## aluminium (Al) (R-3m), at 5 GPa
AM05 results
remark: doubtful: it includes the strain energy of another functional's geometry
enthalpy difference with respect to bcc: -86.91 meV/atom